Simulation summary

[r2SCAN+rVV10] hydroxylated monoclinic ZrO2(-111), with 4.5 bridging OH per nm², after replacing 3.0 OH per nm² by Br, 1.33 nm² cell (remark: from a provisional projection): mean Br-Zr ICOHP for added Br bonded to 2 Zr = -2.32 eV, mean ICOBI per Br–Zr bond, added Br with 2 Zr neighbours = 0.42